Simulation summary

formula; symmetry; system; method; remark; result
non-polar orthorhombic (Pbcn) HfO2 with Sc on 6.25% of the cation sites and F on 3.12% of the anion sites; -; stress-free, one quasi-random Hf30Sc2O62F2 cell; PBEsol; not checked against measurements; relative energy with respect to the ferroelectric Pca2_1 phase 69.0 meV per formula unit
NbAs; I41md; free-standing 0.81 nm diameter [100] nanowire, 10 atoms per repeat, as Nb5As5, 300 K, current along the wire; PBEsol on rescaled r²SCAN geometries; "not checked against measurements; very sensitive to the Fermi level"; "ballistic conductance Gb 2.24 G₀; G_ballistic/A 0.345 ×10¹⁵ S/m²; ratio of ballistic conductance per cross-sectional area to that of the bulk 6.35; conductivity relative to bulk at the same constant relaxation time 6.78"
aqueous conversion of [Fe(C4H4O6)(H2O)3] (octahedral, quintet, ligand bound by 1 alcohol OH and 2 carboxyl O, protonated at alcohol O and coordinated alcohol O) to [Fe(C4H4O6)(H2O)5] (octahedral, quintet, ligand bound by 1 carboxyl O, protonated at alcohol O ×2); -; "balanced by liquid water; ligand, in any protonation state: L-tartrate"; PBE0-D3(BJ)/SMD//B3LYP-D4 with no outer waters; not checked against measurements; standard Gibbs energy change at 25 °C 5.6 kJ/mol
amorphous SiO2 film surface with an areal OH density of 4.1/nm²; -; "reaction O-H* + Ru(EtCp)2 → O-Ru(EtCp)* + EtCpH (Ru(EtCp)2 = bis(ethylcyclopentadienyl)ruthenium) at a full inhibitor layer of (dimethylamino)trimethylsilane (bound by SiMe3(NMe2) + H* → SiC3H9* + C2H7N; 2.8 per nm²), less one molecule per cell,, 1.45 nm² surface unit cell, gas-phase pressure of 10 Pa"; transition-state theory on rev-vdW-DF2//r²SCAN+rVV10; "not checked against measurements; one patch of a glass that a learned potential made; the slab has a lower form; with estimated vibrations"; "Arrhenius activation energy Ea with the adsorbed state as initial state, T = 250 °C 2.53 eV; log10(k/s⁻¹) from the adsorbed state at 250 °C -13.3; log10(k_rev/s⁻¹) at 250 °C 3.1; kB T² d ln k_des/dT for the gaseous product at 250 °C 1.15 eV; log10 of the first-order rate constant for desorption of the gaseous product in s⁻¹ at 250 °C 6.6; base-10 logarithm of the reactive sticking coefficient, 250 °C -26.0"
bare Cu(111) versus amorphous SiO2 with 4.1 Si-CH3 per nm²; -; initial uptake of methoxo(methyl)bis(methylcyclopentadienyl)hafnium with no inhibitor, precursor supplied at 10 Pa; transition-state theory on r²SCAN+rVV10 (no better than guessing on published processes); "this method missed its lab check on sticking probabilities; first steps on ideal surfaces, not a film's selectivity; one patch of a glass that a learned potential made; the limits are for a further step that takes 1 s or no time; the slab may have a lower form; this approach missed its lab check on selectivity; uptake on Cu(111) may be too high; uptake on methylated SiO2 may be too low"; "lower limit of log10 of the uptake rate on Cu(111) over that on methylated SiO2 (150 °C) 19.5; lower limit of log10 of the uptake rate on Cu(111) over that on methylated SiO2 (250 °C) 15.6; lower limit of log10 of the uptake rate on Cu(111) over that on methylated SiO2 (350 °C) 13.2; upper limit of log10 of the uptake rate on Cu(111) over that on methylated SiO2 (150 °C) 24.7; upper limit of log10 of the uptake rate on Cu(111) over that on methylated SiO2 (250 °C) 20.6; upper limit of log10 of the uptake rate on Cu(111) over that on methylated SiO2 (350 °C) 17.5"
OH-functionalized 4H-SiC(0001) with one group on each top-layer Si atom; -; "reaction O-H* + Hf(NMe2)4 → O-Hf(NMe2)3* + HNMe2 (with further changes of bonds; Hf(NMe2)4 = tetrakis(dimethylamido)hafnium), 0.98 nm² surface unit cell, gas-phase pressure of 10 Pa"; transition-state theory on rev-vdW-DF2//r²SCAN+rVV10; "this method missed its lab check on sticking probabilities; no saddle was found; on the hexagonally stacked one of this polytype's two terraces"; base-10 logarithm of the reactive sticking coefficient, 250 °C -3.1
cubic BN; -; B self-interstitial, energetically preferred configuration in each charge state; HSE06; not checked against measurements; "change in defect formation energy at -1.5% volumetric strain under hydrostatic deformation, charge state +1, Fermi level at the VBM 419 meV; change in defect formation energy at +1.5% volumetric strain under hydrostatic deformation, charge state +1, Fermi level at the VBM -410 meV; change in defect formation energy at -2% biaxial strain in the (001) plane, most favorable orientation, charge state +1, Fermi level at the VBM 492 meV; change in defect formation energy at +2% biaxial strain in the (001) plane, most favorable orientation, charge state +1, Fermi level at the VBM -919 meV; formation energy at -1% strain under [110] uniaxial stress relative to the unstrained crystal, charge state +1, energetically most favourable orientation, Fermi level at the valence band maximum 149 meV; formation energy at +1% strain under [110] uniaxial stress relative to the unstrained crystal, charge state +1, energetically most favourable orientation, Fermi level at the valence band maximum -253 meV"
wurtzite AlN with Sc on an Al site and O on an N site, paired, at the 180° domain wall on (21-30); -; kinked IDB*, kink spacing 2½ cells, migrating by kink motion, charge state +1, defect at fractional coordinates (0.333, 0.667, 0) and (-0.333, 0.333, 0) of the nonpolar parent cell, one defect per 123 Å² of wall; HSE06 on r²SCAN+rVV10 geometries; not checked against measurements; activation energy for motion of an equal area of pristine domain wall 1.497 eV